disodium trithiocarbonate (Na₂CS₃) [C2/c], neutral S antisite on the C site, 36-site supercell, all Δμ = 0 relative to the elemental phases by PET-OMAD-S (machine-learned potential) → ΔEf -0.34 eV
KAg2PSe4 [I-42m], (100) surface, 6.8 Å film by PET-OMat-S+D3(BJ) (machine-learned potential) → E_surf 0.31 J/m2
MgZrRhIn [F-43m], (110) surface, 11.6 Å film by MS-B86bl (remark: doubtful: it includes the strain energy of another functional's geometry) → E_surf 1.45 J/m2
In₂GaAl₃Sb₆ [Pm], neutral Ga antisite on the In site (site 1 of 2), 24-atom host supercell by GGA-PBEsol → calculated max. energy gap near EF 0.286 eV, calculated HOMO-LUMO gap 0.286 eV
caesium silver bismuth chloride (Cs₂AgBiCl₆) [I4/m], (100) surface plane, film 3.8 angstroms in thickness by GGA-PBEsol → average nearest-neighbor distance 2.670 Å, vertical distance between the film's topmost and bottommost nuclei 2.606 Å, min. internuclear distance 2.366 Å
(112̄0)-oriented BaIr surface [P6₃/mmc], film 7.9 angstroms in thickness by BEEF-vdW (remark: doubtful) → DOS within ~0.2 eV of EF 0.669 states/eV per atom
(110)-oriented VRu₂Zn surface [Fm3̄m], film 4.2 angstroms in thickness by SOGGA → DOS within ~0.2 eV of EF 1.233 states/eV per atom
GeSiCSn [Pmc2₁], substitutional Bi on the Sn site, 1 out of 8 by GGA-PBEsol → substitutional energy 1.08 eV
iron sesquioxide (Fe₂O₃) [R3̄c], substitutional Co on the Fe site, 1 out of 16 by N12 → DOS within ~0.4 eV of EF 1.037 states/eV per atom, spin polarization around the Fermi energy -41.14 %, net μ_spin per cell 31.78 Bohr magnetons, highest spin moment of any atom 3.295 Bohr magnetons
niobium hemicarbide (Nb₂C) [P3̄m1], (101̄0) surface plane, film 5.4 angstroms in thickness by GGA-PBEsol → calculated bandgap 0.00 eV; vs measured: bulk NbC0.5 (alloy, orthorhombic): band gap = 0 eV (a metal, no gap)
Ga₂TeSe [P3m1] by PET-OMat-S+D3(BJ) (machine-learned potential) → atomic volume 27.1 Å³ per atom
(010)-oriented Pb₆S₂SeTe₃ surface [C2/m], film 19.7 angstroms in thickness by HISS → ionisation energy 4.94 eV
distrontium copper trioxide (Sr₂CuO₃) [Immm], substitutional Sc on the Cu site, 1 out of 5 by HSE (remark: doubtful: the average over energy may be far from the value at the Fermi level itself, and can even change the other way) → DOS within ~0.4 eV of EF 0.112 states/eV per atom
SrAg2GaGe [I4mm] by r²SCAN (remark: doubtful: it includes the strain energy of another functional's geometry) → enthalpy of formation -0.36 eV/atom
Y₃SeS₂ [P3̄m1], neutral S interstitial, 24-atom host supercell by r²SCAN+SOC → DOS within ~0.4 eV of EF 0.407 states/eV per atom
Al₂GaB₃N₆ [P31m] by PET-MAD-S 1.6 (machine-learned potential) → enthalpy of formation -0.94 eV/atom